First-principles data

PtLaMgGe$_2$ in I$\bar{4}$m2, substitutional gold impurity at the platinum site, site fraction 1/5 | DFT-HSE06 | D(E) averaged from about 0.4 eV below to about 0.4 eV above E$_F$ 0.182 states/eV per atom
Co$_2$Yb in Fd$\bar{3}$m, substitutional titanium impurity at the ytterbium site, Ti doping level: 25% | DFT-r2SCAN (remark: doubtful; 4f moments left out) | D(E) averaged from about 0.4 eV below to about 0.4 eV above E$_F$ 0.722 states/eV per atom | spin polarisation of the electronic states near the Fermi level -59.56 % | total spin magnetic moment of the cell 9.594 Bohr magnetons | largest on-site spin moment 1.610 Bohr magnetons
D022 titanium trialuminide in I4/mmm, substitutional molybdenum impurity at the titanium site, site fraction 1/9 | r2SCAN+SOC | D(E) averaged from about 0.4 eV below to about 0.4 eV above E$_F$ 0.378 states/eV per atom
VMo3Ga2C2 in P3m1, neutral Ga-on-V antisite, 32-atom cell | DFT (LDA) | D(E) averaged from about 0.4 eV below to about 0.4 eV above E$_F$ 0.575 states/eV per atom